Calculated properties

With GGA-PBE, we obtain for a neutral Hf-on-Sn antisite in SnHfO4 (Cmmm) (24-atom cell) a calculated largest energy gap near the Fermi level of 2.635 eV and a calculated HOMO-LUMO energy gap ΔEHL of 2.635 eV.